Within DFT-r2SCAN, the 11 non-hydroxyl O atoms (those within 4 Å of the defect) at interstitial H (charge -1; as a hydroxyl; nearest metals Zn at 2.5 Å, Ga at 2.5 Å, Zn at 2.6 Å, Ga at 2.7 Å and Zn at 2.8 Å) in amorphous In-Ga-Zn oxide (In:Ga:Zn = 1:1:2) (remark: not checked against measurements; a learned potential made the glass; metals trap two of the electrons, and in HSE06 such forms are almost never as stable as charge +1; includes a lasting rearrangement of the glass; without the cell's charged background, about 0.2 eV higher per unit of positive charge) is found to have a mean O 1s binding energy shift in the initial-state approximation, relative to the same atoms without the defect of -0.07 eV. The Zr-C pair (Zr_Hf–C_O) in orthorhombic hafnium oxide (HfO2) (Pca21, no. 29) (charge -1, spin 1/2, on the O site with 4 Hf at a mean 2.18 Å, about C1 symmetry, nucleus: Zr with 6 O at 2.05 to 2.29 Å and 1 C at 2.19 Å, part of the defect, 2.19 Å from the atom with the most spin) was studied in DD-PBE0 on HSE06 geometries (remark: this charge is never the stable one; the isotropic part is numerically unsure by about 3 MHz; the electron may be partly the host's own; the isotropic part lacks core polarization), where its ⁹¹Zr isotropic hyperfine coupling constant equals -39.1 MHz. Within r2SCAN+rVV10, the etch step *RuI + *I → RuI2(g) (the Ru is an adatom, and takes I from the terrace) on (0001) surface of ruthenium carrying 1.0 I per nm² on the terrace (in-plane supercell area: 1.01 nm2) (remark: not checked against measurements; the initial surface has a lower form) is found to have an E_act of 0.14 eV. Tc incorporated on the Ti sublattice in antiferrodistortive strontium titanate (charge 0, spin 3/2, about C1 symmetry, nucleus: O with 1 Ti at 1.90 Å, 1 Tc at 2.00 Å and 2 Sr at 2.67 to 2.72 Å, 2.0 Å from the atom with the most spin) was studied in DD-PBE0 on HSE06 geometries (remark: some of the distortion may be the host's own), where its isotropic ¹⁷O hyperfine constant A_iso equals 0.88 MHz, its anisotropic part b of the ¹⁷O hyperfine interaction (A∥ = a_iso + 2b) equals 1.80 MHz, its ¹⁷O nuclear quadrupole coupling e²Qq/h equals -2.49 MHz and its Voronoi atomic spin population ρ equals 0.080 electrons.